Q: What does transition-state theory on HSE06-D3(BJ)//r2SCAN+rVV10 give for MoOCl4 adsorbed on α-cristobalite SiO$_2$(101) slab terminated with NH$_2$ at 4.9 groups/nm² (1.63 nm² surface unit cell) (remark: not checked against measurements; the slab has a lower form; the surface is metastable, as it has a lower form)?
A: The Arrhenius activation energy for molecular desorption (250 °C) is 1.25 eV, the lg(k$_{des}$/s⁻¹), molecular desorption, T = 150 °C is 2.8, the lg(k$_{des}$/s⁻¹), molecular desorption, T = 250 °C is 5.6, the lg(k$_{des}$/s⁻¹), molecular desorption, T = 350 °C is 7.5 and the lg(k$_{des}$/s⁻¹), molecular desorption, T = 450 °C is 8.9.

Q: What does transition-state theory on r2SCAN+rVV10 give for HfCl4 adsorbed on a full inhibitor layer of (dimethylamino)trimethylsilane (bound by SiMe3(NMe2) + H* → SiC3H9* + C2H7N; 3.1 per nm²), less one molecule per cell, on hydroxylated monoclinic HfO$_2$(-111) surface with 2.3 terminal and 2.3 bridging OH groups per nm² (1.31 nm² surface unit cell) (remark: not checked against measurements; the reference layer relaxed to a lower form; with estimated vibrations)?
A: The Arrhenius activation energy for molecular desorption (250 °C) is 2.47 eV, the log10 of the prefactor of molecular desorption in s⁻¹ at 250 °C is 19.0, the lg(k$_{des}$/s⁻¹), molecular desorption, T = 150 °C is -10.4, the lg(k$_{des}$/s⁻¹), molecular desorption, T = 250 °C is -4.8 and the lg(k$_{des}$/s⁻¹), molecular desorption, T = 350 °C is -1.0.